Computed values

compound & symmetry & method & ΔH$_{f}$ [eV atom⁻¹] \\
\hline
InAlO3 & Cmc21 & r2SCAN+D3(BJ) & -2.48 \\
Nb6TeSe & Pm-3 & HSE06 & -0.28 \\